According to PBE0-D3(BJ)//ωB97X-D3(BJ), the entrance-channel complex of the gas-phase MoO2Br2 + Si(OCH3)(OSiH3)3 → MoO2(CH3O)Br + SiBr(OSiH3)3 reaction (singlet; second reactant: a molecular model of a methoxy group; surface modeled: silica) (remark: not checked against measurements) has an enthalpy at 298 K relative to the separated reactants of -44.3 kJ/mol.